Ti substituting for Ir at the Σ5 (310)[001] symmetric tilt grain boundary in CsCl-type IrAl (substituting on the most open Ir site, one solute atom per 0.85 nm²) was studied in r²SCAN (remark: not checked against measurements), where its segregation energy from a substitutional site in bulk IrAl (negative if bound) equals -1.32 eV.